DFT results

With HISS, we obtain for interstitial H near the interface of nitrided SiO2 on Si(110) (0.5 Å into the amorphous SiO2 from interface 1, bonded to 1 N at charge +1, bonded to 1 Si at charge -1) (remark: one site in one model; one charge is only metastable; the H stays a proton, with its electrons on the stack's own atoms; the same calculation in HSE06 missed its lab check) a Fermi energy relative to the Si VBM at which charge states +1 and 0 are equally stable of 1.82 eV.